Zn impurity at the fcc-Cu Σ13(510)[001] STGB, most stable solute configuration, Γ = 1/0.98 atoms/nm²; r2SCAN; nearest Cu neighbor distance of the Zn solute 2.58 angstrom; Bader charge of solute Zn 0.33 e; V_Voronoi of the Zn solute 14.8 Å³